Computed values

Task: estimate the r2SCAN+rVV10//rev-vdW-DF2 result for the reaction SiH2N(CH3)2* → N(CH3)2* + SiH2* on Ni/Si-terminated NiSi(010) (axes b < a < c) (remark: not checked against measurements).
Answer: reaction energy (each species adsorbed separately) -0.22 eV

Task: estimate the DD-r2SCAN result for a substitutional Mn impurity at the B site in c-BN (net spin 1 μB at charge +1 and 2 μB at charge 0, in a metastable form at charge 0) (remark: a lower electronic state was found).
Answer: mass-weighted displacement ΔQ between the charge states (+1/0) 1.29 amu^½ Å and largest displacement of an atom between the charge states (+1/0) 0.13 Å

Q: What does r2SCAN give for an Re atom dissolved interstitially in amorphous Cu50Zr50 (relaxed from the largest voids, mean over sites) (remark: a learned potential made the glass)?
A: The Bader charge of Re (at the easiest hop's saddle) is -1.92 e, the Bader volume of Re (at the easiest hop's saddle) is 26.2 Å³, the magnetic moment of Re (at the easiest hop's saddle) is 0 μB and the distance from Re to its nearest atom (at the easiest hop's saddle) is 2.50 Å.

Task: estimate the r2SCAN result for Ag diffusion along the Ir(111)/Ti-terminated TiN(111) coincidence interface (matched at 16:13 surface cells, rotated by 13.9°, TiN strained by 0.8% and 0.8%) (remark: this method missed its lab check; an idealized interface; metastable, as the host can rebuild around the defect).
Answer: energy of the pair of substitutional Ag and a vacancy on Ir sites above the most stable state of Ag there 1.21 eV